{"compound": "baddeleyite-type hafnium(IV) oxide", "system": "point defect Fe_i, overall spin moment 3 μB when the defect charge is +3, 4 μB when it is +2", "method": "HSE06", "remark": "a lower electronic state was found; such values missed their lab check", "PL band width W(0 K) for electron capture by the +3 state [eV]": 0.66}
{"compound": "Co on an Al site at the Σ9 (221)[1-10] symmetric tilt grain boundary of CsCl-structured RuAl", "system": "1 solute atom per 0.80 nm²", "method": "RPBE", "remark": "not checked against measurements; the fracture surfaces are metastable", "Rice-Wang change in cleavage work per impurity atom (negative when embrittling), impurity left in place on cleavage [eV]": 0.14}
{"compound": "GaN (gallium mononitride)", "system": "P_N–Be_Ga center, lowest-energy structure taken separately for each charge", "method": "r2SCAN", "remark": "not checked against measurements", "acceptor level (0/1−) above Ev [eV]": 0.76, "dε(0/-1)/dP, referenced to the VBM [meV/GPa]": 5, "pressure coefficient of the energy separation from the (0/-1) level up to the CBM [meV/GPa]": 31}
{"compound": "adsorbate-free Cu(111)", "system": "surface Cu atom (bonded to 8 Cu, and to C and Al of the adsorbate; 0.1 Å above the adsorbate-free surface's top heavy atom) beside the adsorbed product of the step AlMe* → Al* + Me* (earlier: AlMe3 monomer dissociates at its bond to Me, then the fragment gives Me to the face), areal coverage of 1.14 per square nanometer", "method": "RPBE ΔSCF on r²SCAN+rVV10 geometries", "remark": "its lab check passed, but had no case like this; the product may have lower forms", "binding energy of the Cu 2p3/2 photoemission line (zero at the Fermi level, calibrated using one measured line) [eV]": 932.79, "Cu 2p3/2 binding energy shift relative to the substrate peak [eV]": -0.02}